Calculated properties

[r2SCAN] Zr₂Pd₃Ag intermetallic (P4mm, no. 99): n(Zr 4d) per atom summed over filled states = 2.9, normalized first moment of the occupied Zr 4d projected density of states about EF = -2.49 eV, n(Pd 4d) per atom summed over filled states = 9.2, normalized first moment of the occupied Pd 4d projected density of states about EF = -3.27 eV, n(Ag 4d) per atom summed over filled states = 9.7, normalized first moment of the occupied Ag 4d projected density of states about EF = -5.36 eV
[r²SCAN+U] SrFe(TeO₃)₂ (C2/c, no. 15): mean atoms-in-molecules (AIM) basin volume for Sr = 18.8 Å³, mean atoms-in-molecules (AIM) basin volume for Fe = 12.3 Å³, mean atoms-in-molecules (AIM) basin volume for Te = 20.8 Å³, mean atoms-in-molecules (AIM) basin volume for O = 16.9 Å³
[r2SCAN] CaNiAl₃ intermetallic (P2₁/m, no. 11): reflectance dip wavelength = 470 nm, dip reflectance = 51 %
[r2SCAN] La4AgGeN (Cmcm): mean Bader charge on lanthanum atoms = 1.39 e, mean Bader charge on silver atoms = -1.75 e, mean Bader charge on germanium atoms = -1.96 e, mean Bader charge on nitrogen atoms = -1.83 e